Computed values

W8Mo in I4/mmm / DFT-PBEsol (remark: without LO-TO splitting) / highest Γ-point phonon frequency: 238 cm^-1
Hf4NiSi in P4/mcc / PET-OMat-S (machine-learned potential) (remark: without LO-TO splitting) / highest Γ-point phonon frequency: 326 cm^-1
trigonal Pt₂NiAgAl₆ in P3m1 / PET-OMat-S (machine-learned potential) (remark: without LO-TO splitting) / highest Γ-point phonon frequency: 368 cm^-1
tetragonal Sr₅SSe₄ in I4/mmm / DFT-PBEsol (remark: without LO-TO splitting) / highest Γ-point phonon frequency: 230 cm^-1
monoclinic LaPdCuSn₂ in P2₁/m / DFT-PBEsol (remark: without LO-TO splitting) / highest Γ-point phonon frequency: 206 cm^-1
RbSr2BiO5 in Immm / MACE-MPA-0 (machine-learned potential) (remark: without LO-TO splitting) / highest Γ-point phonon frequency: 560 cm^-1
tetragonal BaMgPt₂Al in I4̄m2 / DFT-PBEsol (remark: without LO-TO splitting) / highest Γ-point phonon frequency: 295 cm^-1
tetragonal Ti₂NbZn₃ in P4/mmm / DFT-PBEsol (remark: without LO-TO splitting) / highest Γ-point phonon frequency: 258 cm^-1
tetragonal CuInSn in P4₂/mmc / MACE-MPA-0 (machine-learned potential) (remark: without LO-TO splitting) / highest Γ-point phonon frequency: 132 cm^-1
Sc2SbTe in R-3m / PET-MAD-S 1.6 (machine-learned potential) (remark: without LO-TO splitting) / highest Γ-point phonon frequency: 204 cm^-1
Ti6Ni2N in C2/m / DFT-PBEsol (remark: without LO-TO splitting) / highest Γ-point phonon frequency: 622 cm^-1
MgZr2Sn in I4/mmm / MACE-MPA-0 (machine-learned potential) (remark: without LO-TO splitting) / highest Γ-point phonon frequency: 263 cm^-1
tetragonal Sc₃PdO in I4/mcm / DFT-PBEsol (remark: without LO-TO splitting) / highest Γ-point phonon frequency: 429 cm^-1
orthorhombic Mg₂ZrIr₃ in Cmmm / DFT-PBEsol (remark: without LO-TO splitting) / highest Γ-point phonon frequency: 359 cm^-1
tetragonal Ti₅CuAl₄ in P4/mmm / DFT-PBEsol (remark: without LO-TO splitting) / highest Γ-point phonon frequency: 320 cm^-1
tetragonal Pt₂CuAl in I4/mmm / DFT-PBEsol (remark: without LO-TO splitting) / highest Γ-point phonon frequency: 289 cm^-1